DFT results

Task: estimate the PBEsol result for GeSe2 (P42/mnm).
Answer: mean atomic volume 23.2 Å³ per atom

Q: What does sX-LDA give for Be3Hg2ZnS6 (P3m1)?
A: The calculated minimum vertical band gap is 0.979 eV.

Task: estimate the r²SCAN result for CdCu<sub>2</sub>SnTe<sub>4</sub> (#121).
Answer: wavenumber of the lowest-lying optical phonon at the Brillouin zone centre (negative if imaginary) 44.22 cm^-1, mean κ<sub>lat</sub> (T = 300 K) 5.422 W/m-K, phonon thermal conductivity perpendicular to the c-axis at 300 K 5.754 W/m-K, lattice thermal conductivity κ<sub>L</sub> along c at 300 K 4.759 W/m-K and average lattice thermal conductivity of the isotopically pure crystal at 300 K 5.506 W/m-K

Task: estimate the HISS+SOC result for ordered InP<sub>0.8</sub>Sb<sub>0.2</sub> (#44) ((100) biaxial strain, ε = -3.6%).
Answer: calculated minimum vertical band gap 1.414 eV, strain energy 31.15 meV per atom and ⟨σ<sub>∥</sub>⟩ (tension positive) -5.255 GPa